Simulation summary

Al$_7$GaN$_4$P$_4$ in Pm, #6 (+1.5% [010]/[001] shear strain) was studied in DFT (PBEsol), where its strain energy equals 0.578 meV/atom and its σ$_{shear}$ equals 0.827 GPa. Within PET-OMat-S (machine-learned potential), GeSi$_5$N$_8$ in Pm, #6 (+1% uniaxial strain parallel to [010]) is found to have a mean atomic volume of 11.0 Å³/atom. Within revTPSS, In$_2$AsN in Cm, #8 (remark: doubtful: it includes the strain energy of another functional's geometry) is found to have a heat of formation of 0.06 eV atom⁻¹. Within r2SCAN meta-GGA, Al$_2$PAs in R3m, #160 is found to have a reciprocal of the direction-averaged inverse hole effective mass of 0.312 m_e.